Task: estimate the DFT-HSE06 result for CoNi2InSb in P3m1, trigonal.
Answer: computed band gap 0.00 eV

Q: What does LDA+U give for Mg5CdO6 in P-6m2, hexagonal (lattice parameters set to Mg5ZnO6 values)?
A: The computed smallest direct gap is 1.772 eV.